DFT results

formula  symmetry  case  theory  conduction band minimum below the vacuum level [eV]
hexagonal Al2CO (11-20)  #187  8.6 Å thin film  rSCAN  2.58
GaSe  -  two-dimensional crystal  HSE  3.65
rhombohedral CMgSSn (11-20)  #160  5.7 Å thin film  HSE  3.10
HfS5SeSn2  -  two-dimensional crystal  GGA-PBEsol  5.57